DFT results

1. CoSi in P213, randomly placed Si vacancies, 12.0 per 100 lattice sites, or 24% of the Si sites, begun with parallel moments: PBEsol minimum Si–Si nearest-neighbor distance 2.52 angstrom, shortest Si–Co distance 2.16 angstrom, minimum Co–Co nearest-neighbor distance 2.25 angstrom
2. step AlCl3(ad) + [Ni(tmeda)Cl2](ad) → AlCl4(ad) + [Ni(tmeda)Cl](ad) at the Al/Ni-terminated (110) face of NiAl, tmeda: tetramethylethylenediamine: rev-vdW-DF2 (remark: this method missed its lab check; the path may rise further; a lower minimum lies just before the saddle; only an estimate, as no saddle converged; further bonds break past the saddle) activation barrier with respect to the separately adsorbed reactants 0.37 eV
3. non-crystalline HfO2 with 6.7 surface OH groups per square nanometer, reaction [C6H6N]* + Hf(MeCp)2Me2 → Me* + [C6H6N]Hf(MeCp)2Me (Hf(MeCp)2Me2 = dimethylbis(methylcyclopentadienyl)hafnium) at a full inhibitor layer of aniline (bound by aniline + OH* → C6H6N* + H2O; 4.2 per nm²), supercell area of 1.19 nm²: HSE06-D3(BJ)//r²SCAN+rVV10 (remark: not checked against measurements; one patch of a glass that a learned potential made) reaction energy before product desorption, relative to the separated reactants -0.80 eV, reaction energy from the separated reactants to the separated products 0.47 eV
4. polar orthorhombic (Pca21) ZrO2 with La on 12.5% of the cation sites and Nb on 12.5% of the cation sites, 0 GPa, Zr24La4Nb4O64 quasirandom supercell, single configuration: r²SCAN+rVV10 (remark: the polar phase is strongly distorted) crystal volume per cation-sublattice site 35.57 Å^3, average anion off-centring along the polar direction, relative to the fluorite sites 0.159 angstrom
5. Si3N4, Si knock-on, β-Si3N4 crystal structure, CN = 4 (N), 182-atom box at 0 K, knocked towards a bond partner at ca. 3° to their bond axis, 3° from a direct hit on a bonded neighbour, inclined 90° to c, N atom 1.7 Å downrange at a lateral offset of 0.1 Å, single run with E_PKA = 22.6 eV: r²SCAN molecular dynamics primary knock-on atom (PKA) kinetic energy E_k at a simulation time of 3.61 fs 16.55 eV, primary knock-on atom (PKA) kinetic energy E_k at a simulation time of 5.45 fs 8.56 eV, primary knock-on atom (PKA) kinetic energy E_k at a simulation time of 7.47 fs 2.62 eV, primary knock-on atom (PKA) kinetic energy E_k at a simulation time of 10.97 fs 0.40 eV, primary knock-on atom (PKA) kinetic energy E_k at a simulation time of 16.29 fs 0.12 eV, primary knock-on atom (PKA) kinetic energy E_k at a simulation time of 24.18 fs 0.78 eV
6. beta-NiZrH in Cmcm, r2SCAN-relaxed structure, a < c < b: HSE06 G/A (ballistic) across (111) 0.824 ×10¹⁵ S/m²
7. one Ir atom on a free-standing pristine WS2 monolayer with the trigonal prismatic 1H structure: HSE06+rVV10 on r²SCAN+rVV10 geometries (remark: the same calculation in r2SCAN+rVV10 missed its lab check) binding energy at the most stable site, relative to the free atom (positive = bound) 2.69 eV, energy of the transition state for crossing the sheet, with the free atom as zero 0.85 eV
8. CH2C(ads) → CH2(ads) + C(ads) on Rh(211): optB88-vdW//rev-vdW-DF2 (remark: not checked against measurements) surface reaction energy ΔE, each adsorbate in its own cell 0.05 eV
9. amorphous form of In2O3, O atom (neighbours In at 2.03 Å (which has 5 O), In at 2.19 Å (6 O), In at 2.21 Å (6 O), In at 2.22 Å (5 O); 2.58 Å from the defect) at an O vacancy (charge +2; the missing O was bonded to 4 In; nearest metals In at 1.9 Å, In at 2.3 Å, In at 2.6 Å, In at 2.8 Å and In at 3.0 Å): r²SCAN with a full core hole (remark: such values missed their lab check; a learned potential made the glass) change in oxygen K-edge X-ray absorption onset energy from that of the same atom without the defect -0.15 eV, E_centroid(with defect) − E_centroid(without defect) for the same atom's O K-edge absorption -0.34 eV
10. LaPt intermetallic in Cmcm: HSE06 (remark: not checked against measurements) G/A (ballistic) across (001) 0.764 ×10¹⁵ S/m², G/A (ballistic) across (100) 0.596 ×10¹⁵ S/m², G/A (ballistic) across (010) 0.515 ×10¹⁵ S/m², G/A (ballistic) across (110) 0.605 ×10¹⁵ S/m², G/A (ballistic) across (101) 0.714 ×10¹⁵ S/m², G/A (ballistic) across (011) 0.730 ×10¹⁵ S/m²
11. one niobium atom on an unsupported, defect-free monolayer of 1T-TiS2: r²SCAN+rVV10 (remark: this method missed its lab check; a lower state that displaces an atom of the sheet isn't counted) binding energy at the most stable site, relative to the free atom (positive = bound) 6.16 eV, energy at the most stable site relative to bulk Nb 0.60 eV
12. bare Ir(111), surface Ir atom (bonded to 9 Ir, and to Mo of the adsorbate; 0.1 Å above the adsorbate-free surface's top heavy atom; one of 2 alike) beside the adsorbed product of the step MoO2Cl* → MoO2* + Cl* (earlier: MoO2Cl2 dissociates at its bond to Cl), coverage 0.98 per nm²: r²SCAN on r²SCAN+rVV10 geometries (remark: the product may have lower forms) Bader effective charge of iridium in the ground state -0.29 e, final-state Bader charge of Ir, including the core-hole charge -0.42 e